Simulation summary

At the HSE06 hybrid DFT level, Sc3Ir2Cu (space group Cmmm) shows a density of electronic states g(E) within roughly 0.2 eV on either side of the Fermi level of 0.436 states/eV per atom. At the DFT (PBEsol) level, Zn5Se3STe (space group Cm) (-1% biaxial strain in the (001) plane) (remark: doubtful) shows an average ε∞ of 7.572 and a direction-averaged n(0) of 2.752.